Simulation summary

r2SCAN+rVV10 gives the etch step Cl(g) → Cl (on its neighbour Si), with none of the surface's bonds parted (the first reaction of Cl• near the Si-Si back bond of (*Si)2SiCl2; once the site has reacted with 1 HCl) on Si(100)-(2×1), with one H on each dimer atom (1.18 nm² cell) (remark: not checked against measurements; a structure isn't fully relaxed; its electronic state is in doubt; without the halogen atom's spin-orbit coupling) a ΔE_rxn (separated reactants → product) of -1.47 eV.
r2SCAN+rVV10 gives the reaction Si-O + H2O → Si-OH + H-O of one molecule with one Si-O bond in Si36F8O68 model of FSG (SiOF) containing 7 atom % F (at one 1.63 Å bond picked for a low transition state and for a low product, with the attacked Si bonded to 4 O, and the leaving O to 2 Si at an angle of 123° to the bond, at the transition state) (remark: the glass is a bond-switching model) a Bader charge on the attacked Si atom of 3.26 e, a Bader charge on the leaving O atom of -1.56 e, a Bader charge on the O atom of the molecule of -1.40 e and a Bader charge on the transferred H atom of 0.67 e.
optB88-vdW//rev-vdW-DF2 predicts that the reaction NO* → N* + O* on Mo(110) (remark: not checked against measurements) has a reaction energy with each species adsorbed separately of -3.22 eV.
optB88-vdW//rev-vdW-DF2 gives the Rh(C2H5)(CO)2* + H* → Rh(CO)2* + C2H6* step on the (110) surface of RhAl with mixed Al/Rh termination (remark: the same calculation in rev-vdW-DF2 missed its lab check) an E_act vs. separately adsorbed reactants of 0.53 eV.
r2SCAN gives an O atom (bonded to 4 In at 2.09 to 2.52 Å) in amorphous multicomponent oxide with In, Ga and Zn cations in a mole ratio of 2:1:3 (undefected host, quenched structure no. 1) (remark: such values missed their lab check; a learned potential made the glass) a ¹⁷O quadrupole coupling constant (C_Q) of 1.69 MHz and a η (EFG) of 0.56.
r2SCAN with half a core hole predicts that an O atom (neighbours Ga at 1.95 Å (which has 5 O), Zn at 2.00 Å (4 O), In at 2.10 Å (5 O), In at 2.35 Å (6 O)) in amorphous multicomponent oxide with In, Ga and Zn cations in a mole ratio of 3:1:1 (no defects, quench #2, broadening = 1 eV, energy calibrated to expt. ZnO peak) (remark: such values missed their lab check; a learned potential made the glass) has an O K-edge absorption threshold (taken at a cross-section of 0.25 Mb) of 532.01 eV, an intensity-weighted mean energy of the O K-edge absorption (528–548 eV) of 538.68 eV, an E_peak (O K-edge XAS, peak 1 of 2) of 534.8 eV and an energy of the 2nd of 2 maxima in the oxygen K-edge X-ray absorption spectrum of 539.0 eV.
r2SCAN+rVV10 predicts that SiH4 adsorbed on bare hexagonal La2O3(0001) (molecular adsorbate, areal density 0.83 nm⁻²) has a min. d(H–La), adsorbate H to surface La of 2.56 Å, a min. d(Si–O), adsorbate Si to surface O of 1.81 Å and a largest change in silicon-hydrogen bond length on adsorption of 0.060 Å.
RPBE//rev-vdW-DF2 gives CHNH2 on Pt(111) (remark: the same calculation in rev-vdW-DF2 missed its lab check) an energy of formation from CH4(g), NH3(g) and H2(g) of 1.46 eV.
r2SCAN predicts that an O atom (bonded to 3 In and 1 Zn; 2.97 Å from the defect) at an O vacancy (charge +2; the missing O was bonded to 2 In and 1 Ga; nearest metals Ga at 2.4 Å, In at 2.6 Å, Ga at 3.2 Å, In at 3.3 Å and Zn at 3.4 Å) in amorphous multicomponent oxide with In, Ga and Zn cations in a mole ratio of 3:1:2 (remark: not checked against measurements; a learned potential made the glass; without the cell's charged background, about 0.2 eV higher per unit of positive charge; with the core hole its sign may differ) has an initial-state chemical shift of the O 1s binding energy from its mean in the defect-free film of 0.63 eV and an initial-state contribution to the O 1s binding energy shift, referenced to the same atom with no defect present of 0.34 eV.
r2SCAN+rVV10 gives a 180° domain wall on the (100) plane of Pca2_1 HfO2 (tetragonal displacement pattern conserved, zero shift between polar layers, (εa, εb) = (+3%, 0%) perpendicular to P) (remark: not checked against measurements) a DW energy of 262 mJ/m², an Em of the whole wall for one step, with O retained in its cation tetrahedron of 121.5 mJ/m², a critical field for rigid domain-wall motion at 0 K with oxygen remaining in its cation tetrahedron of 12 MV/cm, a ΔP across the wall (O staying in its cation tetrahedron) of 94.1 μC/cm2 and a dilation across the domain wall of 6 pm.
PBEsol on HSE06 geometries predicts that a vacancy of Al next to a vacancy of O in θ-Al2O3 [C2/m] (charge +1, spin 1, on the Al site with 4 O at a mean 1.77 Å and the O site with 3 Al at a mean 1.83 Å, about C1 symmetry, nucleus: Al with 4 O at 1.75 to 1.79 Å, 3.41 Å from the atom with the most spin) has a ²⁷Al nuclear quadrupole coupling constant (NQCC) of -7.19 MHz and a spin density integrated over the atom's Voronoi cell of -0.001 electrons.
HSE06-D3(BJ)//r2SCAN+rVV10 with a CCSD(T) cluster correction gives the etch step (*O)3Si(CH3) + H2O(g) → (*O)3Si(OH) + CH4(g) (H2O replacing CH3) on α-cristobalite SiO2(101) with 4.9 Si-CH3 per nm² (1.63 nm² cell) (remark: r2SCAN+rVV10 missed its lab check on barriers) an activation energy Ea with respect to the adsorbed reactant state of 2.54 eV, a TS energy relative to isolated reactants of 2.24 eV, an energy barrier for the back reaction from the adsorbed product complex of 3.52 eV and a maximum energy increase from any state to any later state along the reaction path, counting desorption of 2.54 eV.